{"formula": "HfZrO4", "sg": "Pc", "case": "C on O's site next to Ta on Hf's site, polar orthorhombic phase, Hf and Zr in alternate (001) planes, charge -1, at a 4-fold site of O, C1 symmetry, local vibrational mode: the only one, mainly a stretch of Ta-C", "xc": "HSE06 at r2SCAN's lattice", "remark": "its lab check passed, but had no case like this", "ν_harm [cm-1]": 935}
{"formula": "amorphous Si₃N₄ with surface densities of 4.3 NH₂ and 4.3 NH per nm²", "case": "bis(diethylamino)silane adsorbed, supercell area of 2.33 nm²", "xc": "transition-state theory on optB88-vdW//r2SCAN+rVV10", "remark": "not checked against measurements; one patch of a glass that a learned potential made; the slab has a lower form", "Arrhenius Ea for molecular desorption at 250 °C [eV]": 1.01, "log10 of the first-order rate constant for molecular desorption in s⁻¹ at 150 °C": 6.8, "log10 of the first-order rate constant for molecular desorption in s⁻¹ at 250 °C": 9.1, "log10 of the first-order rate constant for molecular desorption in s⁻¹ at 350 °C": 10.7, "log10 of the first-order rate constant for molecular desorption in s⁻¹ at 450 °C": 11.8}
{"formula": "trigonal Ta₂C", "sg": "No. 164", "case": "H trapped at a vacancy of C, H coordinated by 6 Ta", "xc": "RPBE on rescaled r2SCAN geometries", "remark": "not checked against measurements", "binding energy Eb between the vacancy and the H interstitial (zero-point vibrations omitted, positive if binding is favourable) [eV]": 0.32, "energy released when the vacancy captures an interstitial H atom (positive if exothermic, with r²SCAN zero-point correction) [eV]": 0.45}
{"formula": "the gas-phase dissociation SiHMe → SiMe + H", "xc": "CCSD(T)//ωB97X-D3(BJ)", "remark": "not checked against measurements", "bond dissociation energy at 0 K [eV]": 3.22}
{"formula": "yttrium-doped wurtzite GaN (41.7% of cation sites)", "case": "stress-free, Ga₂₈Y₂₀N₄₈ SQS supercell, one configuration", "xc": "DFT-LDA", "remark": "not checked against measurements", "unit-cell dimension a [Å]": 3.426, "cell parameter c [Å]": 5.266}
{"formula": "(101)-oriented α-cristobalite SiO₂ with a single-silanol surface concentration of 4.9 × 10¹⁴ cm⁻²", "case": "Si atom (in C2H7NSi; bonded to H and N, and to O of the surface) of the adsorbed product of the step O-SiH(NMe2)2* + H → O-SiH(NMe2)* + HNMe2 (earlier: SiH(NMe2)3 binds at O-H and loses NMe2 as HNMe2), θ = 0.61 nm⁻²", "xc": "r2SCAN ΔSCF on r2SCAN+rVV10 geometries", "remark": "not checked against measurements; the product may have lower forms", "core-level Si 2p3/2 binding-energy shift (relative to Si bonded to H and 3 N in gaseous SiH(NMe2)3) [eV]": 1.54, "initial-state part of the Si 2p3/2 shift (relative to Si bonded to H and 3 N in gaseous SiH(NMe2)3) [eV]": 1.92, "final-state (screening) part of the Si 2p3/2 shift (relative to Si bonded to H and 3 N in gaseous SiH(NMe2)3) [eV]": -0.38}
{"formula": "diamond cubic Si", "sg": "Fd-3m", "case": "Ge on Si's site next to Sn on Si's site, charge 0, atom: Si with 3 Si at 2.34 Å and 1 Sn at 2.53 Å, 2.5 Å from the defect", "xc": "HSE06 ΔSCF on r2SCAN geometries", "remark": "such values missed their lab check; one k-point can split like atoms by about 0.3 eV; the frozen core may make Si's shifts 10 to 20% too large", "Si 2p binding energy shift with respect to the pristine bulk [eV]": -0.16}
{"formula": "organosilicate glass (SiCOH) with 25% of the bridging O atoms replaced by CH₂ (Si₃₂C₁₆O₄₈H₃₂ supercell)", "case": "reaction Si-C + HCl → Si-Cl + H-C of one molecule with one Si-C bond, attack on Si bonded to 2 O and 2 C, cleaving one 1.87 Å bond to C that carries 2 H and 2 Si, at 109°, 110° and 111° to that bond, site chosen for low TS energy", "xc": "transition-state theory on r2SCAN+rVV10", "remark": "not checked against measurements; the glass is a bond-switching model; no tunnelling or back reaction", "log₁₀(k0/s⁻¹) at 25 °C, with the zero-point term absorbed into the prefactor k0": 12.8, "log10 of the rate constant in s⁻¹ from the pre-reaction complex at 400 °C": 0.2, "log10 of the reaction rate per bond in s⁻¹ at 400 °C, in equilibrium with the gas at 1 bar": -3.1, "log₁₀(k0/s⁻¹) at 400 °C, with the zero-point term absorbed into the prefactor k0": 12.9, "log10 of the rate constant in s⁻¹ from the pre-reaction complex at 900 °C": 5.6, "log10 of the reaction rate per bond in s⁻¹ at 900 °C, in equilibrium with the gas at 1 bar": 1.0}
{"formula": "gas-phase reaction Ga(vinyl)3 → Ga(vinyl)2 + vinyl", "xc": "r2SCAN-D4//PBE0-D3(BJ)", "remark": "not checked against measurements", "reaction enthalpy for bond cleavage at 298 K [kJ mol⁻¹]": 331.1}
{"formula": "a-In–Ga–Zn–O with cation ratio In:Ga:Zn = 1:3:6", "case": "O atom (bonded to 1 In, 2 Ga and 1 Zn; 2.99 Å from the defect) at an O vacancy holding one H (charge +1; as H on metal; the missing O was bonded to 1 Ga and 2 Zn; nearest metals Ga at 1.8 Å, Zn at 1.9 Å, Zn at 2.3 Å, Zn at 2.6 Å and Ga at 3.3 Å)", "xc": "r2SCAN meta-GGA", "remark": "not checked against measurements; a learned potential made the glass; without the cell's charged background, about 0.2 eV higher per unit of positive charge; with the core hole its sign may differ", "initial-state oxygen 1s core-electron binding energy minus its mean value in the film without defects [eV]": 0.44, "initial-state O 1s core-level binding energy shift relative to the same atom in the defect-free structure [eV]": 0.14}
{"formula": "tetragonal Pd₄Nb₅P₄", "sg": "No. 87", "case": "cell and coordinates from the r²SCAN meta-GGA", "xc": "DFT (PBEsol)", "product of bulk resistivity and electron mean free path for current along a, with constant mean free path [×10⁻¹⁶ Ω m²]": 23.8, "c-axis ρ₀λ figure of merit in the constant-mean-free-path approximation [×10⁻¹⁶ Ω m²]": 21.0, "ρ×λ figure of merit (constant mean free path, from the isotropic average of the conductivity tensor) [×10⁻¹⁶ Ω m²]": 22.8}
{"formula": "[YF₃(H₂O)₄] = [YF₃(OH)(H₂O)₂]⁻ + H₂O + H⁺ in water", "xc": "DLPNO-CCSD(T)/CBS//B3LYP-D4 plus ωB97M-V/SMD solvation with no outer waters and a literature proton hydration energy", "remark": "the same calculation in ωB97M-V/SMD missed its lab check; the method's mean absolute error on like measurements is 4.4 log units", "acid dissociation exponent at 25 °C": 11.9}